{"formula": "MnP-type PdGe", "sg": "Pnma", "xc": "r²SCAN+rVV10, from the Fermi surface", "average plasma frequency [eV]": 5.18}
{"formula": "SrGe6N8", "sg": "Imm2", "xc": "r2SCAN", "B0 [GPa]": 119}
{"formula": "SrAuAs", "sg": "P63/mmc", "xc": "r2SCAN", "current spin polarization P (majority minus minority) [%]": 0.00, "lowest plasma frequency ωp along any direction [eV]": 0.43, "largest plasma energy ħω_p along any direction [eV]": 1.50, "product of bulk resistivity and electron mean free path [10⁻¹⁶ Ω m²]": 236.9, "best-axis ρλ product [10⁻¹⁶ Ω m²]": 169.8, "√⟨v_F²⟩ [10⁵ m/s]": 6.94}
{"formula": "Na2MgSnS4", "sg": "C2", "xc": "r²SCAN+rVV10", "shear modulus of elasticity [GPa]": 17, "Young's modulus [GPa]": 40}
{"formula": "La4CoSn", "sg": "C2/m", "xc": "r2SCAN", "B0 [GPa]": 41}
{"formula": "AgHgSBr", "sg": "Pmma", "xc": "r²SCAN+rVV10 with the gap of HSE06, with independent particles", "largest principal refractive index at 1550 nm": 2.38}
{"formula": "Ca3Mg2Ni13", "sg": "R-3m", "case": "(10-14) surface", "xc": "r²SCAN+rVV10", "γ_surf [J/m²]": 1.8}
{"formula": "SnPN3", "sg": "P21", "xc": "HSE06", "largest principal value of the lattice thermal conductivity tensor at 300 K (HSE06, phonon BTE) [W/(m K)]": 16.00}